Calculations on phosphorus at the aluminum position (PAl) in sapphire (aluminum oxide) (defect charge -2, C3 point symmetry) with RPBE at r2SCAN's lattice yield a mean distance from P to 3 O neighbours (for the defect's P) of 1.929 Å.